[Stillinger-Weber (force field)] Cd₈SSe₄Te₃ (P3m1, trigonal), (0001) in-plane biaxial strain of +0.5%: total energy per atom referenced to zero strain = 0.444 meV atom⁻¹, average in-plane stress (σ_xx + σ_yy)/2 (tensile > 0) = 0.481 GPa
[SevenNet-0 (machine-learned potential)] Zn3InAlO6 (R3m), +0.75% uniaxial strain along [11-20]: total energy per atom referenced to zero strain = 0.266 meV atom⁻¹, σ_uniaxial (tensile > 0) = 0.951 GPa
[PBEsol] ordered Cd₀.₈Hg₀.₂Se (P3m1, trigonal), (0001) in-plane biaxial strain of +2.4%: total energy per atom referenced to zero strain = 7.786 meV atom⁻¹, average in-plane stress (σ_xx + σ_yy)/2 (tensile > 0) = 1.906 GPa
[PBEsol] GaAlAsSb (R3m), +1% uniaxial strain along [0001]: total energy per atom referenced to zero strain = 0.824 meV atom⁻¹, σ_uniaxial (tensile > 0) = 1.086 GPa
[PBE] orthorhombic tridymite (silicon dioxide) (C222₁, orthorhombic), (001) in-plane biaxial strain of -1.2%: total energy per atom referenced to zero strain = 1.163 meV atom⁻¹, average in-plane stress (σ_xx + σ_yy)/2 (tensile > 0) = -0.808 GPa
[rigid-ion Morse (force field)] Mg₂TiSiO₆ (R3, rhombohedral), (101̄0) in-plane biaxial strain of +0.8%: total energy per atom referenced to zero strain = 1.233 meV atom⁻¹, average in-plane stress (σ_xx + σ_yy)/2 (tensile > 0) = 2.449 GPa
[GFN1-xTB (tight binding)] ordered In₀.₅Ga₀.₅N (P3m1, trigonal), +1.2% [0001]/[11̄00] shear strain: total energy per atom referenced to zero strain = 0.213 meV atom⁻¹, σ_shear = 0.379 GPa
[MACE-MPA-0+D3(BJ) (machine-learned potential)] ordered In₀.₅Sc₀.₅N (P3m1, trigonal), uniaxially strained by -2% along [11̄00]: total energy per atom referenced to zero strain = 2.253 meV atom⁻¹, σ_uniaxial (tensile > 0) = -2.391 GPa
[r²SCAN] Ba₄BiSb (I4mm, tetragonal), (001) in-plane biaxial strain of -3%: total energy per atom referenced to zero strain = 12.77 meV atom⁻¹, average in-plane stress (σ_xx + σ_yy)/2 (tensile > 0) = -1.495 GPa
[PBEsol] Nb₃AsP₂ (C2, monoclinic), (100) in-plane biaxial strain of +1.6%: total energy per atom referenced to zero strain = 9.139 meV atom⁻¹, average in-plane stress (σ_xx + σ_yy)/2 (tensile > 0) = 5.501 GPa
[PET-OMat-S (machine-learned potential)] SrPtAs (P6₃/mmc, hexagonal), uniaxially strained by -1.2% along [11̄00]: total energy per atom referenced to zero strain = 0.758 meV atom⁻¹, σ_uniaxial (tensile > 0) = -0.816 GPa
[PET-OMat-S (machine-learned potential)] ordered Al₁.₅Ga₀.₅O₃ (R3, rhombohedral), (0001) in-plane biaxial strain of +1%: total energy per atom referenced to zero strain = 2.847 meV atom⁻¹, average in-plane stress (σ_xx + σ_yy)/2 (tensile > 0) = 4.934 GPa
[MACE-MPA-0 (machine-learned potential)] Fe₄Co₃Ni (P4/mmm, tetragonal), +1.5% strain along [110], no Poisson relaxation: total energy per atom referenced to zero strain = 2.064 meV atom⁻¹, σ_uniaxial (tensile > 0) = 3.722 GPa
[PET-MAD-S 1.6 (machine-learned potential)] Sr2ZnMoO6 (Fm-3m), -3% biaxial strain in the (110) plane, other dimensions held: total energy per atom referenced to zero strain = 25.78 meV atom⁻¹, average in-plane stress (σ_xx + σ_yy)/2 (tensile > 0) = -11.97 GPa
[PET-MAD-S 1.6 (machine-learned potential)] InGaSeTe (Fmmm), +2.25% biaxial strain in the (001) plane, other dimensions held: total energy per atom referenced to zero strain = 5.375 meV atom⁻¹, average in-plane stress (σ_xx + σ_yy)/2 (tensile > 0) = 1.262 GPa
[LDA] In₄PAsSb₂ (I4̄, tetragonal), (001) in-plane biaxial strain of -1.5%: total energy per atom referenced to zero strain = 3.025 meV atom⁻¹, average in-plane stress (σ_xx + σ_yy)/2 (tensile > 0) = -1.102 GPa
[GFN1-xTB (tight binding)] Ge9SnSi2 (Cm), +4.5% uniaxial strain along [010]: total energy per atom referenced to zero strain = 12.33 meV atom⁻¹, σ_uniaxial (tensile > 0) = 3.357 GPa
[MACE-MPA-0 (machine-learned potential)] GeSi4C4Sn (P3m1), +1% biaxial strain in the (10-10) plane: total energy per atom referenced to zero strain = 1.820 meV atom⁻¹, average in-plane stress (σ_xx + σ_yy)/2 (tensile > 0) = 2.129 GPa
[GFN1-xTB (tight binding)] ordered WSe₀.₂₅S₁.₇₅ (Cm, monoclinic), (100) in-plane biaxial strain of -2.4%: total energy per atom referenced to zero strain = 15.18 meV atom⁻¹, average in-plane stress (σ_xx + σ_yy)/2 (tensile > 0) = -6.149 GPa
[PBE] Cd2SSe (P3m1), -4.5% biaxial strain in the (0001) plane, other dimensions held: total energy per atom referenced to zero strain = 43.48 meV atom⁻¹, average in-plane stress (σ_xx + σ_yy)/2 (tensile > 0) = -6.014 GPa
[PET-MAD-S 1.6 (machine-learned potential)] CrSi2 (P6422), +1.2% uniaxial strain along [0001]: total energy per atom referenced to zero strain = 1.635 meV atom⁻¹, σ_uniaxial (tensile > 0) = 3.683 GPa
[PBEsol] CdZn2S2Te (P3m1), +0.5% biaxial strain in the (11-20) plane: total energy per atom referenced to zero strain = 0.228 meV atom⁻¹, average in-plane stress (σ_xx + σ_yy)/2 (tensile > 0) = 0.457 GPa
[CHGNet 0.3.0 (machine-learned potential)] titanium ditelluride, 2D sheet, biaxially strained in plane by +1.2%: total energy per atom referenced to zero strain = 0.620 meV atom⁻¹, mean in-plane 2D stress (positive = tensile) = 0.118 N/m
[PET-OMAD-S+D3(BJ) (machine-learned potential)] NaLiNb2O6 (R3), +1.6% biaxial strain in the (0001) plane, other dimensions held: total energy per atom referenced to zero strain = 5.806 meV atom⁻¹, average in-plane stress (σ_xx + σ_yy)/2 (tensile > 0) = 4.883 GPa
[r²SCAN] 2H-elemental silver, (0001) in-plane biaxial strain of -2% (remark: doubtful): total energy per atom referenced to zero strain = 8.606 meV atom⁻¹
[Stillinger-Weber (force field)] ordered CdS₀.₈Se₀.₂ (R3m, rhombohedral), (101̄0) in-plane biaxial strain of -1.6%: total energy per atom referenced to zero strain = 5.329 meV atom⁻¹, average in-plane stress (σ_xx + σ_yy)/2 (tensile > 0) = -2.137 GPa
[EAM (force field)] CoNi4Cu5 (P-6m2), -1.5% biaxial strain in the (0001) plane: total energy per atom referenced to zero strain = 5.650 meV atom⁻¹, average in-plane stress (σ_xx + σ_yy)/2 (tensile > 0) = -5.495 GPa
[LDA] germanium monoselenide, 2D sheet, +2.25% uniaxial strain along the shortest lattice vector, other dimensions fixed: total energy per atom referenced to zero strain = 3.735 meV atom⁻¹, in-plane uniaxial stress (+ tensile, − compressive) = 1.307 N/m
[PET-OMat-S (machine-learned potential)] ordered Ge₀.₅Si₂.₅N₄ (Pm, monoclinic), uniaxially strained by +2% along [100]: total energy per atom referenced to zero strain = 3.736 meV atom⁻¹, σ_uniaxial (tensile > 0) = 5.567 GPa
[rigid-ion Morse (force field)] gahnite (zinc aluminate), (001) in-plane biaxial strain of -2.4%: total energy per atom referenced to zero strain = 8.276 meV atom⁻¹, average in-plane stress (σ_xx + σ_yy)/2 (tensile > 0) = -6.123 GPa
[r²SCAN] Au₃Cu₃Sn₂ (Amm2, orthorhombic), -4.5% strain along [010], no Poisson relaxation (remark: doubtful): total energy per atom referenced to zero strain = 14.13 meV atom⁻¹
[MACE-MPA-0 (machine-learned potential)] Pt₃Pd₄NiSi₈ (Pm, monoclinic), uniaxially strained by -1.5% along [100]: total energy per atom referenced to zero strain = 1.959 meV atom⁻¹, σ_uniaxial (tensile > 0) = -2.902 GPa